crystal	case	functional	result
first transition state in the aqueous cleavage of the Si-O bond of Si(OH)2-O in the ring Si(OH)2O(SiH2O)3 (a cluster model of SiO2) by HF with H3O⁺	3 further explicit waters, etchant at 1 mol/L, its parts already together, associative path; at this point: Si-F forms and 3 H transfers	B3LYP-D4/C-PCM	Si-O distance (bond to the leaving group) 1.636 Å; magnitude of the imaginary frequency 152 cm-1; Si-F distance (forming bond) 2.106 Å; angle between the forming bond and the bond to the leaving group 83 degrees
first transition state in the aqueous cleavage of the Si-O bond of Si(OH)2-O in the ring Si(OH)2O(SiH2O)4 (a cluster model of SiO2) by H3PO4	3 further explicit waters, etchant at 1 mol/L, associative path; at this point: Si-O forms	B3LYP-D4/C-PCM	Si-O distance (bond to the leaving group) 1.690 Å; magnitude of the imaginary frequency 96 cm-1; Si-O distance (forming bond) 2.155 Å; angle between the forming bond and the bond to the leaving group 179 degrees
activated complex in the gas-phase reaction between Si(OCH3)3(CH2CH2CH3) and cyclic OSiH2OSiH2OSiH2 yielding Si(OCH3)2(CH2CH2CH3)(OSiH2OSiH2OSiH2OCH3)	singlet path, step 1 of 2; second reactant: a molecular model of a siloxane ring of three Si; surface modeled: silica	ωB97X-D3(BJ)	Si-O distance (longer bond that the reaction forms) 1.98 Å; Si-O Mayer bond order (longer bond that the reaction forms) 0.45
TS2 for HF-assisted Si–O hydrolysis of Si(OSiH3)2F-OSiH3 (SiO2 cluster model) in water	3 further explicit waters, etchant at 1 mol/L, associative path; at this point: Si-O breaks and 3 H transfers	B3LYP-D4/C-PCM	Si-O distance (bond to the leaving group) 1.805 Å; magnitude of the imaginary frequency 518 cm-1
transition state of the gas-phase reaction Si(CH3)3(OCH3) + Si(OH)3(Si(OH)3) → Si(CH3)3(Si(OH)3) + Si(OH)3(OCH3)	singlet path; second reactant: a molecular model of an oxygen vacancy, which is an Si-Si bond; surface modeled: silica	ωB97X-D3(BJ)	Si-O distance (forming bond) 1.76 Å; Si-O Mayer bond order (forming bond) 0.73
third transition state in the aqueous cleavage of the Si-O bond of Si(OH)2F-OH by HF	3 further explicit waters, etchant at 1 mol/L, associative path; at this point: Si-O breaks	B3LYP-D4/C-PCM	Si-O distance (bond to the leaving group) 2.341 Å; magnitude of the imaginary frequency 31 cm-1
the intermediate in the aqueous cleavage of the Si-O bond of Si(OH)3-OSi(OH)3 (a cluster model of SiO2) by F⁻	3 further explicit waters, etchant at 1 mol/L, associative path; at this point: adduct	B3LYP-D4/C-PCM	Si-O distance (bond to the leaving group) 1.756 Å; Si-F distance (new bond) 1.737 Å; angle between the new bond and the bond to the leaving group 179 degrees
the first transition state in the aqueous cleavage of the Si-O bond of Si(OH)F2-OH by water	3 further explicit waters, in pure water, associative path; at this point: Si-O forms	B3LYP-D4/C-PCM	Si-O distance (bond to the leaving group) 1.615 Å; magnitude of the imaginary frequency 45 cm-1; Si-O distance (forming bond) 2.347 Å; angle between the forming bond and the bond to the leaving group 87 degrees
third intermediate in the aqueous cleavage of the Si-O bond of Si(CH(CH3)2)(OH)2-OSiH3 (a cluster model of a low-k film or a silane's monolayer) by HF with H3O⁺	3 further explicit waters, etchant at 1 mol/L, its parts already together, associative path; at this point: adduct	B3LYP-D4/C-PCM	Si-O distance (bond to the leaving group) 2.072 Å; Si-F distance (new bond) 1.683 Å; angle between the new bond and the bond to the leaving group 172 degrees
second transition state in the aqueous cleavage of the Si-O bond of Si(NHSiH3)2(OH)-OSiH3 (a cluster model of silicon oxynitride) by water	3 further explicit waters, in pure water, associative path; at this point: Si-O breaks and H transfer	B3LYP-D4/C-PCM	Si-O distance (bond to the leaving group) 1.943 Å; magnitude of the imaginary frequency 433 cm-1
the third transition state in the aqueous cleavage of the Si-O bond of Si(OH)3-OH by HF2⁻ with NH4⁺	3 further explicit waters, etchant at 1 mol/L, its parts already together, associative path; at this point: Si-O breaks	B3LYP-D4/C-PCM	Si-O distance (bond to the leaving group) 2.271 Å; magnitude of the imaginary frequency 146 cm-1
second intermediate in the aqueous cleavage of the Si-O bond of SiF2-O in the ring SiF2O(SiH2O)3 (a cluster model of SiO2) by HF with H3O⁺	3 further explicit waters, etchant at 1 mol/L, its parts already together, associative path; at this point: adduct	B3LYP-D4/C-PCM	Si-O distance (bond to the leaving group) 1.621 Å
intermediate in the aqueous cleavage of the Si-O bond of Si(OH)F2-OSiH3 (a cluster model of SiO2) by water (helped by NH3)	3 further explicit waters, etchant at 1 mol/L, associative path; at this point: adduct	B3LYP-D4/C-PCM	Si-O distance (bond to the leaving group) 1.662 Å
fourth transition state in the aqueous cleavage of the Si-O bond of Si(OSiH3)2(NH2)-OSiH3 (a cluster model of silicon oxynitride) by acid hydrolysis with H3O⁺	3 further explicit waters, etchant at 1 mol/L, associative path; at this point: Si-O breaks	B3LYP-D4/C-PCM	Si-O distance (bond to the leaving group) 2.348 Å; magnitude of the imaginary frequency 117 cm-1
first intermediate in the aqueous cleavage of the Si-O bond of SiF3-OSi(CH3)3 (a cluster model of a silylated oxide or low-k film) by water	3 further explicit waters, in pure water, associative path; at this point: adduct	B3LYP-D4/C-PCM	Si-O distance (bond to the leaving group) 1.671 Å
intermediate in the aqueous cleavage of the Si-O bond of SiH3-OSiH3 (a cluster model of hydrogen silsesquioxane) by HF2⁻	3 further explicit waters, etchant at 1 mol/L, associative path; at this point: adduct	B3LYP-D4/C-PCM	Si-O distance (bond to the leaving group) 1.819 Å; Si-F distance (new bond) 1.837 Å; angle between the new bond and the bond to the leaving group 177 degrees
second transition state in the aqueous cleavage of the Si-O bond of Si-OH at a corner of the cage Si4O6, whose other corners bear H (a cluster model of SiO2) by HF2⁻	3 further explicit waters, etchant at 1 mol/L, associative path; at this point: Si-O forms and H transfer	B3LYP-D4/C-PCM	Si-O distance (bond to the leaving group) 1.719 Å; magnitude of the imaginary frequency 109 cm-1; Si-O distance (forming bond) 2.777 Å; angle between the forming bond and the bond to the leaving group 80 degrees
product complex of the gas-phase ligand exchange Ir(acac)(cod) + SiH2Cl2 → Ir(cod)Cl + SiH2ClOC(CH3)(CHC(CH3)(O))	singlet; acac: acetylacetonate, cod: 1,5-cyclooctadiene	ωB97X-D3(BJ)	Si-O distance (bond that the reaction forms) 1.72 Å; Si-O Mayer bond order (bond that the reaction forms) 1.57
second transition state in the aqueous cleavage of the Si-O bond of Si(OPO(OH)2)(OSiH3)2-OSiH3 (a cluster model of SiO2) by HF with H3O⁺	3 further explicit waters, etchant at 1 mol/L, its parts already together, associative path; at this point: H transfer	B3LYP-D4/C-PCM	Si-O distance (bond to the leaving group) 1.836 Å; magnitude of the imaginary frequency 520 cm-1
TS2 for NH3-assisted Si–O hydrolysis of Si(OH)2F-OSi(OH)3 (SiO2 cluster model) in water	3 further explicit waters, etchant at 1 mol/L, associative path; at this point: 2 H transfers	B3LYP-D4/C-PCM	Si-O distance (bond to the leaving group) 1.653 Å; magnitude of the imaginary frequency 785 cm-1
the third transition state in the aqueous cleavage of the Si-O bond of SiF3-OB(OH)2 (a cluster model of borosilicate glass) by acid hydrolysis with H3O⁺	3 further explicit waters, etchant at 1 mol/L, associative path; at this point: H transfer	B3LYP-D4/C-PCM	Si-O distance (bond to the leaving group) 1.849 Å; magnitude of the imaginary frequency 276 cm-1
the first transition state in the aqueous cleavage of the Si-O bond of Si(CH3)3-OSi(OH)3 (a cluster model of a silylated oxide or low-k film) by water (helped by ethylenediamine)	3 further explicit waters, etchant at 1 mol/L, associative path; at this point: Si-O forms	B3LYP-D4/C-PCM	Si-O distance (bond to the leaving group) 1.758 Å; magnitude of the imaginary frequency 117 cm-1; Si-O distance (forming bond) 2.522 Å; angle between the forming bond and the bond to the leaving group 172 degrees
the first transition state in the aqueous cleavage of the Si-O bond of Si(OSiH3)2(SiH3)-OSiH3 (a cluster model of silicon's native oxide) by acid hydrolysis with H3O⁺	3 further explicit waters, etchant at 1 mol/L, associative path; at this point: Si-O forms and H transfer	B3LYP-D4/C-PCM	Si-O distance (bond to the leaving group) 1.844 Å; magnitude of the imaginary frequency 206 cm-1; Si-O distance (forming bond) 2.043 Å; angle between the forming bond and the bond to the leaving group 176 degrees
TS3 structure on the Si–O cleavage pathway of Si(OH)F2-OSi(OH)3 (a molecular model of SiO2) reacting with HF in water	3 further explicit waters, etchant at 1 mol/L, associative path; at this point: Si-O breaks	B3LYP-D4/C-PCM	Si-O distance (bond to the leaving group) 2.196 Å; magnitude of the imaginary frequency 109 cm-1
second transition state in the aqueous cleavage of the Si-O bond of Si(OH)2-O in the ring Si(OH)2O(Si(OH)2O)3 (a cluster model of SiO2) by HF	3 further explicit waters, etchant at 1 mol/L, associative path; at this point: H transfer	B3LYP-D4/C-PCM	Si-O distance (bond to the leaving group) 1.712 Å; magnitude of the imaginary frequency 327 cm-1
third transition state in the aqueous cleavage of the Si-O bond of Si(OH)2F-OSi(OH)3 (a cluster model of SiO2) by HF with H3O⁺	3 further explicit waters, etchant at 1 mol/L, its parts already together, associative path; at this point: Si-O breaks	B3LYP-D4/C-PCM	Si-O distance (bond to the leaving group) 2.579 Å; magnitude of the imaginary frequency 69 cm-1
transition state in the aqueous cleavage of the Si-O bond of Si(CH3)2(OH)-OSiH3 (a cluster model of a low-k organosilicate) by H3PO4	3 further explicit waters, etchant at 1 mol/L, direct path with no adduct; at this point: Si-O forms, Si-O breaks and 2 H transfers	B3LYP-D4/C-PCM	Si-O distance (bond to the leaving group) 1.931 Å; magnitude of the imaginary frequency 392 cm-1; Si-O distance (forming bond) 1.890 Å; angle between the forming bond and the bond to the leaving group 171 degrees
first transition state in the aqueous cleavage of the Si-O bond of Si(CH3)2(OH)-OSiH3 (a cluster model of a low-k organosilicate) by HF2⁻	3 further explicit waters, etchant at 1 mol/L, associative path; at this point: Si-F forms	B3LYP-D4/C-PCM	Si-O distance (bond to the leaving group) 1.729 Å; magnitude of the imaginary frequency 130 cm-1; Si-F distance (forming bond) 2.151 Å; angle between the forming bond and the bond to the leaving group 171 degrees
transition state for Si(CH3)3(OCH3) + B(OH)(OSiH3)2 → Si(CH3)3(OB(OSiH3)2) + CH3OH in the gas phase	singlet path; second reactant: a molecular model of boron's hydroxyl; surface modeled: silica	ωB97X-D3(BJ)	Si-O distance (breaking bond) 1.88 Å; Si-O Mayer bond order (breaking bond) 0.69; H-O distance (breaking bond) 1.45 Å; H-O Mayer bond order (breaking bond) 0.17; Si-O distance (forming bond) 2.08 Å; Si-O Mayer bond order (forming bond) 0.48
the first intermediate in the aqueous cleavage of the Si-O bond of Si(OSiH3)(OH)2-OSiH3 (a cluster model of SiO2) by H3PO4	3 further explicit waters, etchant at 1 mol/L, associative path; at this point: adduct	B3LYP-D4/C-PCM	Si-O distance (bond to the leaving group) 1.662 Å
the second transition state in the aqueous cleavage of the Si-O bond of Si(OH)2F-OSi(OH)3 (a cluster model of SiO2) by water (helped by ethylenediamine)	3 further explicit waters, etchant at 1 mol/L, associative path; at this point: Si-O breaks and H transfer	B3LYP-D4/C-PCM	Si-O distance (bond to the leaving group) 2.253 Å; magnitude of the imaginary frequency 176 cm-1
first transition state in the aqueous cleavage of the Si-O bond of Si(OH)F2-OSiH3 (a cluster model of SiO2) by H2O2 (keeping its O-O bond)	3 further explicit waters, etchant at 1 mol/L, associative path; at this point: Si-O forms and H transfer	B3LYP-D4/C-PCM	Si-O distance (bond to the leaving group) 1.662 Å; magnitude of the imaginary frequency 419 cm-1; Si-O distance (forming bond) 1.899 Å; angle between the forming bond and the bond to the leaving group 91 degrees